First-principles data

1. orthorhombic Ga4Pt2Ir2Y3 (Immm): DFT (PBE) shear modulus 21.6 GPa, Young's modulus (Y) 61 GPa
2. SrCeF6 (Amm2): r²SCAN+rVV10 shear modulus 32 GPa, Young's modulus (Y) 84 GPa
3. tetragonal BePtLaH (P4/nmm): r2SCAN meta-GGA shear modulus 8 GPa, Young's modulus (Y) 24 GPa
4. tetragonal NiCoHf4 (I422): r2SCAN meta-GGA shear modulus 31 GPa, Young's modulus (Y) 86 GPa
5. monoclinic U2O3Cl4 (C2/m): r²SCAN+rVV10 shear modulus 19 GPa, Young's modulus (Y) 49 GPa
6. TiAl3-type Pd3Ta: r2SCAN meta-GGA shear modulus 92 GPa, Young's modulus (Y) 245 GPa
7. K3CeF6 (P21/c): r²SCAN+U shear modulus 12.2 GPa, Young's modulus (Y) 32 GPa
8. cubic Cu3AsS4 (P-43m): r2SCAN meta-GGA shear modulus 31 GPa, Young's modulus (Y) 83 GPa [experiment: Cu3AsS4 (phase not stated): shear modulus 47.5 GPa (298 K, ultrasound), Young's modulus 132 GPa (298 K)]
9. tetragonal Sn2PtOsTa2 (P-4m2), no spin: r2SCAN meta-GGA shear modulus 78 GPa, Young's modulus (Y) 206 GPa
10. tetragonal NiCoNaAs2 (I-4m2): r2SCAN meta-GGA shear modulus 37 GPa, Young's modulus (Y) 93 GPa
11. orthorhombic ReCrW2B4 (Pmm2): r2SCAN meta-GGA shear modulus 200.4 GPa, Young's modulus (Y) 499 GPa
12. triclinic GaOHF2 (P1): r²SCAN+rVV10 shear modulus 57 GPa, Young's modulus (Y) 134 GPa
13. rhombohedral TiFeSbO6 (R3): r²SCAN+U shear modulus 89.7 GPa, Young's modulus (Y) 226 GPa
14. hexagonal CsSi2O3N (P6_322): r²SCAN+rVV10 shear modulus 64 GPa, Young's modulus (Y) 157 GPa
15. trigonal ZrPdS2 (P3m1): r2SCAN meta-GGA shear modulus 29 GPa, Young's modulus (Y) 78 GPa
16. trigonal Bi2LaLi2K (P-3m1): r2SCAN meta-GGA shear modulus 20.3 GPa, Young's modulus (Y) 47.3 GPa